Computed values

Crystal  System  Theory  Remark  Stable charge state with the Fermi level at the VBM of monoclinic HfO2 [e]  Lowest-energy charge state with EF at the CBM of monoclinic HfO2 [e]
near-interfacial V_O defect containing 2 added H atoms, m-HfO2(001) on a-SiO2  6.2 Å into the a-SiO2 from interface 1  HISS  one site in one model; shallow levels aren't counted; the passivant doesn't stay bonded at the defect; includes a wider rearrangement of the stack  4  0.00